Q: What does DFT-PBEsol give for Ni at the vanadium position (Ni_V) in scheelite-type scandium vanadate [I4_1/a] (1 in 4)?
A: The ΔE_sub is 8.89 eV.

Q: What does SevenNet-l3i5 (machine-learned potential) give for Zn at the Ni position (Zn_Ni) in cubic BiNiAu [F-43m] (1 in 8)?
A: The ΔE_sub is -0.16 eV.